Simulation summary

Crystal	Space group	Theory	Average volume per atom [Å3/atom]
Bi2InO4I	No. 123	r2SCAN	18.0